Crystal; Symmetry; Functional; Theoretical band gap [eV]
AgMg2InS4; I-42m; GW (G0W0@r2SCAN); 3.26
K₃NpSe₄; P2/c; r2SCAN+rVV10; 0.71
TlMo2O2Cl7; Pmmn; hybrid DFT (HSE06); 2.48
As₃Ga₅S₃; Pmm2; DFT (r2SCAN); 1.30
Au₂In₃PdY₃; P6̄2m; DFT (r2SCAN); 0.00
CuH₄O₆P₂; P2₁/c; hybrid DFT (HSE06); 4.47
Cs2CaZn2S4; C2/m; r2SCAN+rVV10; 3.10
Ag₈SiTe₆; Pmn2₁; hybrid DFT (HSE06); 1.19
Bi₂Se₆Tl₂U; C2/m; r2SCAN+rVV10; 0.91
C₈H₁₆Cl₅NbO₂; P1̄; hybrid DFT (HSE06); 3.52
Cs₂Cu₂S₄U; C2/m; hybrid DFT (HSE06); 1.97
NpI4Cl; I4/m; hybrid DFT (HSE06); 0.65
NaTlReBr6; P-31c; r2SCAN+rVV10; 1.66
CuGeNO; Pmc2₁; hybrid DFT (HSE06); 2.31
Li₈O₆Pd; R3̄; hybrid DFT (HSE06); 3.52
ScCo4Ag; F-43m; hybrid DFT (HSE06); 0.00